Crystal; Space group; System; lab value; Method; Remark; Result
YAg3AuIn; R3m; -; -; PBEsol; doubtful: it includes the strain energy of another functional's geometry; formation energy from the elements -0.34 eV per atom
Ni3Sb4; C2/m; (001) surface, 10.4 Å film; -; PBEsol; -; specific surface energy 0.41 J/m^2
Y₂Sc₂AlInN₆; Cm, monoclinic; -; -; r2SCAN; -; me* 0.38 m_0
(11-20)-oriented SrGaSiH surface; P3m1, trigonal; 8.4 Å thick film; -; r2SCAN; -; IP 4.01 eV
(1 1 0)-oriented zinc blende CdTe surface; -; 11.5 Å thick film; CdTe (F-43m): electron affinity = 4.28 eV (p-type); PBEsol; -; electron affinity χ 3.94 eV
CuC₂N₂S₂; P-1, triclinic; neutral S vacancy (V_S), 28 atoms per supercell, pure elements as reference; -; PBE+D3(BJ); -; E_form 1.55 eV
(10-10)-oriented HfTiN₂ surface; P-3m1, trigonal; 5.3 Å thick film; -; PBEsol; -; WF 4.02 eV
LiLa4AuO8; Cmmm; Sr substituting for La (site 2 of 2), 1 in 8; -; PBEsol+D3; doubtful: the moment doesn't fit the electron count, so bands are partly filled on this k-mesh; "net magnetic moment of the simulation cell (spin only) 0.709 Bohr magnetons; maximum site-projected spin moment 0.056 Bohr magnetons"
Pt₅S₃Se₇; P3m1, trigonal; Br incorporated on the Se sublattice (Br_Se) (site 5 of 7), Br doping level: 14.3%; -; r2SCAN+rVV10; -; near-Fermi-level density of states (DOS, window half-width ≈ 0.4 eV) 0.282 states/eV per atom
GaAlN2; Cm; P substituting for N (site 2 of 6), 1 in 12; -; r2SCAN+D3(BJ); doubtful: it includes the strain energy of another functional's geometry; substitutional energy 3.39 eV
theta-Al2O3; C2/m; neutral Al vacancy (6-fold site), 30-atom cell, Al-rich; -; PBE; doubtful: it includes the strain energy of another functional's geometry; E_form 12.28 eV
wurtzite GaN; -; neutral Ga self-interstitial (Gaᵢ), biaxially strained by +1% in the (0001) plane, cell of 36 atoms; undoped GaN (2H, P63mc): band gap = 3.39 eV (300 K); PBEsol; -; "calculated largest spacing between adjacent energy levels near the Fermi level 0.639 eV; calculated occupied-unoccupied gap 0.000 eV"
alpha-Si₃N₄; P31c, trigonal; Ge incorporated on the Si sublattice (Ge_Si) (site 2 of 2), substituted fraction x = 1/12; -; PET-OMat-S (machine-learned potential); -; substitutional energy 2.58 eV
SnCuO₂; P4mm, tetragonal; -; -; PBE+U; -; "near-Fermi-level density of states (DOS, window half-width ≈ 0.2 eV) 0.418 states/eV per atom; mean Fermi velocity ⟨vF⟩ 3.427 10⁵ m/s"
(1 0 0)-oriented FeCoPt surface; Imm2, orthorhombic; 6.6 Å thick film; -; PBE; -; "near-Fermi-level density of states (DOS, window half-width ≈ 0.2 eV) 1.018 states/eV per atom; spin polarisation of the electronic states near the Fermi level -60.98 %; maximum site-projected spin moment 2.987 Bohr magnetons"
AlCu; R-3m; (11-20) surface, 8.3 Å film; -; RPBE; -; WF 4.36 eV